| formula | space group | case | functional | remark | surface energy γ [J m-2] |
|---|---|---|---|---|---|
| alpha′-Ag3In | Pm-3m | (111) surface, 9.6 Å film | PBEsol+SOC | doubtful: it includes the strain energy of another functional's geometry | 0.82 |
| AlIn2N4Sc | Cm, monoclinic | (010) face, 6.8 Å film | DFT-PBE | doubtful: it includes the strain energy of another functional's geometry | 1.39 |
| AsNbP | C2/m, monoclinic | (100) face, 8.0 Å film | DFT (LDA) | doubtful: it includes the strain energy of another functional's geometry | 1.76 |
| α-CaGe2 | - | (11-20) face, 4.0 Å film | DFT-PBE | doubtful: it includes the strain energy of another functional's geometry | 0.72 |
| Al3CoTaTi | Amm2, orthorhombic | (010) face, 5.6 Å film | DFT-PBEsol | - | 2.04 |
| alpha-Mg3Bi2 | P-3m1 | (11-20) surface, 9.4 Å film | PBE+D3(BJ) | doubtful: it includes the strain energy of another functional's geometry | 0.65 |
| C3Hf2Ta | Immm, orthorhombic | (010) face, 9.1 Å film | rev-vdW-DF2 | - | 2.05 |
| S2SnSr | P2_1/c, monoclinic | (010) face, 5.8 Å film | DFT-r2SCAN | - | 0.28 |
| Ca4S5Sr | R-3m, rhombohedral | (11-20) face, 4.0 Å film | DFT-PBEsol | - | 0.81 |
| C2MoW | P-3m1, trigonal | (10-10) face, 5.1 Å film | PET-OMat-S (machine-learned potential) | - | 2.21 |
| Ag2Mg | Cmcm, orthorhombic | (001) face, 11.9 Å film | DFT-PBEsol | - | 0.93 |
| CNZr2 | R-3m, rhombohedral | (11-20) face, 9.8 Å film | DFT-PBEsol | - | 3.25 |